Calculations on TiVMoIr in F-43m with r²SCAN yield an average Bader charge of Ti of 1.39 e, an average Bader charge of V of 1.04 e, an average Bader charge of Mo of -0.32 e and an average Bader charge of Ir of -2.11 e.

With r²SCAN, we obtain for CrNi2Pt in P4/mmm an average Bader charge of Cr of 0.99 e, an average Bader charge of Ni of -0.01 e and an average Bader charge of Pt of -0.96 e.